DFT results

At the r²SCAN level, the (114)[1-10] symmetric tilt GB of C11b MoSi2 with an interstitial H solute (area per solute atom of 0.81 nm²) (remark: not checked against measurements) shows a segregation energy at the most stable site, relative to an interstitial site in bulk MoSi2 (negative = favourable) of -0.89 eV. According to GGA-PBEsol, interstitial B segregated to the tetragonal MoSi2(110)/TiN(111) interface with N termination of the TiN (one solute atom per 0.71 nm², with TiN strained 0.9% and 0.6% to fit a 4:9 surface-cell match at 0.1° rotation) (remark: not checked against measurements; an idealized interface, with no sites tried inside the TiN) has a segregation energy at the most stable site, relative to an interstitial site in bulk MoSi2 (negative = favourable) of -2.96 eV. According to r²SCAN, O_i at the tetragonal MoSi2(110)/N-terminated WC-type TaN(0001) coincidence-lattice interface (one solute atom per 0.71 nm², with TaN strained 2.8% and 2.5% to fit a 4:9 surface-cell match at 0.1° rotation) (remark: not checked against measurements; an idealized interface, with no sites tried inside the TaN) has a segregation energy at the most stable site, relative to an interstitial site in bulk MoSi2 (negative = favourable) of -4.29 eV. At the rev-vdW-DF2 level, interstitial H at the coincidence interface of tetragonal MoSi2(110) with two sheets of graphene (one solute atom per 0.71 nm², matched at 4:13 surface cells, rotated by 13.9°, graphene strained by 2.1% and 1.8%) (remark: not checked against measurements; an idealized interface, with no sites tried inside the graphene) shows a segregation energy at the most stable site, relative to an interstitial site in bulk MoSi2 (negative = favourable) of -1.23 eV.